Simulation summary

A (101) slab of Ca₂HgZnS₄ (calcium mercury zinc sulfide) [I4̄2m] was studied in r2SCAN+rVV10 (remark: may be polar), where its E_surf equals 0.91 J/m2. A (112̄6) slab of ScNb₂B₆ (scandium niobium boride) [P6/mmm] was studied in r²SCAN, where its E_surf equals 2.67 J/m2. Within r²SCAN, a (022̄1) slab of NaTaO₃ (sodium tantalum oxide) [R3̄c] is found to have an E_surf of 1.28 J/m2. A (112̄0) slab of BiScS₃ (bismuth scandium sulfide) [R3c] was studied in r²SCAN, where its E_surf equals 0.61 J/m2. Within r²SCAN, orthorhombic GeMgN₂(010) surface is found to have an E_surf of 1.87 J/m2. Ag₂Al₂S₃Te(201̄) surface [C2] was studied in r²SCAN, where its E_surf equals 0.44 J/m2. A (210) slab of Cd-Zn compound Cd₂Zn [Fm3̄m] was studied in r²SCAN, where its E_surf equals 0.66 J/m2. A (112̄1) slab of Ta₅N₆ (tantalum nitride) [P6₃/mcm] was studied in r²SCAN, where its E_surf equals 2.34 J/m2. Within r²SCAN, C₂Hf₄N(001) surface [C2/m] is found to have an E_surf of 2.08 J/m2. Pb₄S₄SnTe(101̄7) surface [R3m] was studied in r2SCAN+rVV10, where its E_surf equals 0.38 J/m2. A (021) slab of Pd-Cu-Ga compound PdCu₅Ga₂ [Pbam] was studied in r²SCAN, where its E_surf equals 1.45 J/m2. Within r²SCAN, a (102) slab of Cd₃BeS₄ (cadmium beryllium sulfide) [I4̄2m] is found to have an E_surf of 0.48 J/m2.